crystal & case & method & remark & result \\
\hline
crystalline SiGe (F-43m) containing 6.25 Al_Si impurities per hundred Si sites (1.5×10²¹ cm⁻³) & periodically doped ordered alloy, neutral impurities, r2SCAN cell parameters from before doping, excluding SOC & LAK on r2SCAN geometries & the same calculation in HSE06 missed its lab check & optical effective mass of the undoped host at the same hole concentration in the rigid-band approximation 0.363 m₀; unscreened plasma energy of the undoped host in the rigid-band approximation at the same hole concentration 2.36 eV \\
Al-doped Si3Ge (P-4m2, 2.08% of Ge sites substituted, 2.5×10²⁰ cm⁻³) & periodically doped ordered alloy, neutral impurities, r2SCAN cell parameters from before doping, excluding SOC & TASK on r2SCAN geometries & the same calculation in HSE06 missed its lab check & optical effective mass of the undoped host at the same hole concentration in the rigid-band approximation 0.286 m₀; unscreened plasma energy of the undoped host in the rigid-band approximation at the same hole concentration 1.10 eV \\
Ge-site-doped SiGe (F-43m) with 2.2×10²⁰ Ga atoms per cm³ (0.926% of that sublattice) & periodically doped ordered alloy, neutral impurities, r2SCAN cell parameters from before doping, excluding SOC & LAK on r2SCAN geometries & the same calculation in HSE06 missed its lab check & optical effective mass of the undoped host at the same hole concentration in the rigid-band approximation 0.304 m₀; unscreened plasma energy of the undoped host in the rigid-band approximation at the same hole concentration 0.991 eV \\
Ta-doped 2H-MoS2 (P63/mmc) with 4.17% of Mo sites substituted (7.7×10²⁰ cm⁻³) & bulk layered compound, periodic impurities in the neutral charge state, lattice vectors from r2SCAN+rVV10 before doping, SOC off & TASK on r2SCAN+rVV10 geometries & the same calculation in HSE06 missed its lab check & optical effective mass of the undoped host at the same hole concentration in the rigid-band approximation 0.821 m₀; unscreened plasma energy of the undoped host in the rigid-band approximation at the same hole concentration 1.14 eV \\
B-doped Si3Ge (P-4m2, 6.25% of Ge sites substituted, 7.5×10²⁰ cm⁻³) & periodically doped ordered alloy, neutral impurities, r2SCAN cell parameters from before doping, excluding SOC & HSE06 on r2SCAN geometries & this method missed its lab check & optical effective mass of the undoped host at the same hole concentration in the rigid-band approximation 0.348 m₀; unscreened plasma energy of the undoped host in the rigid-band approximation at the same hole concentration 1.73 eV \\
P-doped 3C-SiC (F-43m, 7.6×10²⁰ cm⁻³, 1.56% of C sites substituted) & neutral dopants arranged periodically, fixed undoped r2SCAN cell, without spin-orbit interaction & TASK on r2SCAN geometries & the same calculation in HSE06 missed its lab check & electron effective mass from the plasma frequency (undoped host, rigid bands, same n) 0.322 m₀; unscreened intraband plasma energy ħω_p of the dopant-free host with the Fermi level rigidly shifted to the same electron density 1.80 eV \\
Si-site-doped SiGe (F-43m) with 8.7×10²⁰ Bi atoms per cm³ (3.7% of that sublattice) & periodically doped ordered alloy, neutral impurities, r2SCAN cell parameters from before doping, excluding SOC & LAK on r2SCAN geometries & the same calculation in HSE06 missed its lab check & electron effective mass from the plasma frequency (undoped host, rigid bands, same n) 0.385 m₀; unscreened intraband plasma energy ħω_p of the dopant-free host with the Fermi level rigidly shifted to the same electron density 1.76 eV \\
Nb-doped 2H-MoSe2 (P63/mmc) with 2% of Mo sites substituted (3.2×10²⁰ cm⁻³) & bulk layered compound, periodic impurities in the neutral charge state, lattice vectors from r2SCAN+rVV10 before doping, SOC off & TASK on r2SCAN+rVV10 geometries & the same calculation in HSE06 missed its lab check & optical effective mass of the undoped host at the same hole concentration in the rigid-band approximation 0.909 m₀; unscreened plasma energy of the undoped host in the rigid-band approximation at the same hole concentration 0.700 eV \\
Si3Ge (P-4m2) with Sb on 2.08% of the Ge sites (2.5×10²⁰ cm⁻³) & ordered alloy, periodic array of neutral dopants, at the undoped r2SCAN lattice, no spin-orbit coupling & LAK on r2SCAN geometries & the same calculation in HSE06 missed its lab check; the sampled k-points may miss some valleys & electron optical effective mass (undoped host, same electron concentration, jellium background) 0.450 m₀; unscreened free-carrier plasma energy of the undoped crystal with as many electrons and a uniform neutralising background 0.877 eV \\
3C polytype of SiC (F-43m) with nitrogen substituting for 3.7% of the carbon at a dopant density of 1.8×10²¹ cm⁻³ & neutral dopants arranged periodically, fixed undoped r2SCAN cell, without spin-orbit interaction & HSE06 on r2SCAN geometries & this method missed its lab check & electron effective mass from the plasma frequency (undoped host, rigid bands, same n) 0.371 m₀; unscreened intraband plasma energy ħω_p of the dopant-free host with the Fermi level rigidly shifted to the same electron density 2.58 eV \\
Si (Fd-3m) with B on 0.781% of the Si sites (3.9×10²⁰ cm⁻³) & periodic array of neutral dopants, at the undoped r2SCAN lattice, no spin-orbit coupling & LAK on r2SCAN geometries & the same calculation in HSE06 missed its lab check & optical effective mass of the undoped host at the same hole concentration in the rigid-band approximation 0.360 m₀; unscreened plasma energy of the undoped host in the rigid-band approximation at the same hole concentration 1.22 eV \\
As-doped 2H-WS2 (P63/mmc) with 2.08% of S sites substituted (7.7×10²⁰ cm⁻³) & bulk layered compound, periodic impurities in the neutral charge state, lattice vectors from r2SCAN+rVV10 before doping, SOC off & HSE06 on r2SCAN+rVV10 geometries & this method missed its lab check & optical effective mass of the undoped host at the same hole concentration in the rigid-band approximation 0.740 m₀; unscreened plasma energy of the undoped host in the rigid-band approximation at the same hole concentration 1.19 eV \\
Ge-site-doped SiGe (F-43m) with 2.2×10²⁰ Sb atoms per cm³ (0.926% of that sublattice) & periodically doped ordered alloy, neutral impurities, r2SCAN cell parameters from before doping, excluding SOC & LAK on r2SCAN geometries & the same calculation in HSE06 missed its lab check & electron effective mass from the plasma frequency (undoped host, rigid bands, same n) 0.319 m₀; unscreened intraband plasma energy ħω_p of the dopant-free host with the Fermi level rigidly shifted to the same electron density 0.968 eV \\
3C polytype of SiC (F-43m) with boron substituting for 6.25% of the silicon at a dopant density of 3.0×10²¹ cm⁻³ & neutral dopants arranged periodically, fixed undoped r2SCAN cell, without spin-orbit interaction & TASK on r2SCAN geometries & the same calculation in HSE06 missed its lab check & optical effective mass of the undoped host at the same hole concentration in the rigid-band approximation 0.698 m₀; unscreened plasma energy of the undoped host in the rigid-band approximation at the same hole concentration 2.44 eV \\
c-Si (Fd-3m) at a substitutional B doping level of 2.3×10²⁰ cm⁻³ (atomic fraction 0.463%) & neutral dopants arranged periodically, fixed undoped r2SCAN cell, without spin-orbit interaction & r2SCAN & the same calculation in HSE06 missed its lab check & optical effective mass of the undoped host at the same hole concentration in the rigid-band approximation 0.333 m₀; unscreened plasma energy of the undoped host in the rigid-band approximation at the same hole concentration 0.975 eV \\
3C polytype of SiC (F-43m) with antimony substituting for 3.7% of the carbon at a dopant density of 1.8×10²¹ cm⁻³ & neutral dopants arranged periodically, fixed undoped r2SCAN cell, without spin-orbit interaction & r2SCAN & the same calculation in HSE06 missed its lab check & electron effective mass from the plasma frequency (undoped host, rigid bands, same n) 0.381 m₀; unscreened intraband plasma energy ħω_p of the dopant-free host with the Fermi level rigidly shifted to the same electron density 2.55 eV \\